Calculated properties

GaHfN2 (P63/mmc) by r2SCAN meta-GGA → formation energy -1.0 eV per atom